Computed values

SiC (F-43m), substitutional Ta on the Si site at the C core of the Lomer edge dislocation, Burgers vector 1/2⟨110⟩, line along ⟨110⟩, glide plane (001), core structure: 5/7 ring, one defect per 12.3 Å of line / DFT (r2SCAN) (remark: the crystal between the cell's cores is strongly sheared) / dNN(Ta), bulk, q = +1: 2.02 Å / Löwdin atomic charge on Ta in the bulk (q = +1): 1.25 e
an extra Ta atom in organosilicate glass (SiCOH) with two methyl groups to three Si, charge +1, mean over cells' lowest sites / DFT (r2SCAN) (remark: this method missed its lab check; the glass is a bond-switching model) / first-neighbour distance of the Ta atom: 1.73 Å